First-principles data

tetragonal LuSc3Nb4Si4 (space group I4mm, #107) by DFT-HSE06 (remark: doubtful: it includes the strain energy of another functional's geometry) -> excess enthalpy over a mechanical mixture of P4/nmm ScNbSi and P4/nmm LuNbSi 4.429 meV atom⁻¹
tetragonal Lu3ScNb4Si4 (space group I4mm, #107) by HSE03 (remark: doubtful: it includes the strain energy of another functional's geometry) -> excess enthalpy over a mechanical mixture of P4/nmm ScNbSi and P4/nmm LuNbSi 4.039 meV atom⁻¹